Simulation summary

Within PBE+D3, La2 O3 [No. 191] (remark: doubtful: it includes the strain energy of another functional's geometry) is found to have a ΔE relative to Ia-3 of 279.2 meV per atom.
Within DFT-PBE, corundum-type In2O3 [R-3c] is found to have a ΔE relative to Ia-3 of 29.58 meV per atom.